{"compound": "Sr5Ta4O15", "space_group": "P-3c1", "system": "(0001) surface, ending in Sr over 3 O, from the bulk band edges", "method": "DFT (r2SCAN)", "ionization energy [eV]": 5.48}
{"compound": "(011)-oriented Co2MgSrF8 surface", "space_group": "P2/m", "system": "terminated by half a layer of MgF2 over F, from the bulk band edges", "method": "hybrid DFT (HSE06)", "ionization energy [eV]": 7.32}
{"compound": "(001)-oriented ordered InAs0.5P0.5 surface", "space_group": "P-4m2", "system": "terminated by half a layer of In over P, from the bulk band edges", "method": "r2SCAN+rVV10", "ionization energy [eV]": 4.90}
{"compound": "(21-1)-oriented ordered Ge0.0625Si0.9375 surface", "space_group": "P-1", "system": "terminated by GeSi15 over GeSi15, from the bulk band edges", "method": "DFT (r2SCAN)", "ionization energy [eV]": 5.11}